Sc$_{4}$InN$_{5}$ in R-3m, #166, neutral missing N atom (site 3 of 3), 30-atom supercell, referenced to the pure elements | PBEsol | defect formation energy: 3.74 eV
WMoSeTe3 in P3m1, neutral Se interstitial, 24-atom cell, from the pure elements | PBE (remark: doubtful: it includes the strain energy of another functional's geometry) | defect formation energy: 3.34 eV
TaNbO$_{5}$ in P2$_{1}$/m, #11, neutral missing O atom (site 4 of 4), 28-atom supercell, referenced to the pure elements | PBE | defect formation energy: 5.67 eV
MnPd$_{2}$ in Pnma, #62, neutral Mn-on-Pd antisite (site 1 of 2), supercell size: 24 atoms, chemical potential limit: Mn-rich | r2SCAN | defect formation energy: -0.45 eV
C54 TiGe2 in Fddd, neutral O interstitial, 36-atom cell, Ge-rich | PBEsol | defect formation energy: -0.74 eV
Mg$_{5}$ZnO$_{6}$ in Cm, #8, neutral missing O atom (site 2 of 6), 36-atom supercell, referenced to the pure elements | MACE-MPA-0 (machine-learned potential) | defect formation energy: 6.84 eV
NaBr in R-3m, #166, neutral missing Na atom, +1.5% biaxial (111) strain, 32-atom supercell, Br-rich conditions | PBE+D3(BJ) (remark: doubtful: it includes the strain energy of another functional's geometry) | defect formation energy: 0.99 eV
InAlSb$_{2}$ in R3m, #160, neutral missing Sb atom (next to 3 Al and 1 In), 28-atom supercell, referenced to the pure elements | SevenNet-l3i5 (machine-learned potential) | defect formation energy: 1.85 eV
modderite (CoAs), neutral missing As atom, supercell size: 32 atoms, chemical potential limit: As-rich | MACE-MPA-0 (machine-learned potential) | defect formation energy: 2.17 eV
Ge$_{2}$STe in Pm, #6, neutral Ge-on-Te antisite, 32-atom supercell, referenced to the pure elements | LDA (remark: doubtful) | defect formation energy: 1.02 eV
Mg$_{14}$MoGa in Amm2, #38, neutral missing Mg atom (site 4 of 7), 32-atom supercell, referenced to the pure elements | AM05 (remark: doubtful: it includes the strain energy of another functional's geometry) | defect formation energy: 0.89 eV
AlBN$_{2}$ in R3m, #160, neutral Al-on-B antisite, 28-atom supercell, referenced to the pure elements | r2SCAN | defect formation energy: -1.57 eV
InGa$_{2}$AlAs$_{4}$ in R3m, #160, neutral missing In atom, 32-atom supercell, referenced to the pure elements | PBE (remark: doubtful) | defect formation energy: 2.71 eV
CuAl3 in C2/m, neutral Cu-on-Al antisite (next to 9 Al and 3 Cu), 48-atom cell, Cu-rich | PBEsol | defect formation energy: -0.29 eV
Y$_{2}$Sc$_{3}$N$_{5}$ in C2/m, #12, neutral N-on-Sc antisite (site 2 of 2), 30-atom supercell, referenced to the pure elements | PET-OMat-S (machine-learned potential) | defect formation energy: 8.33 eV
NiPS$_{3}$ in C2/m, #12, neutral S-on-Ni antisite, 30-atom supercell, referenced to the pure elements | SevenNet-l3i5 (machine-learned potential) (remark: doubtful: it includes the strain energy of another functional's geometry) | defect formation energy: 1.93 eV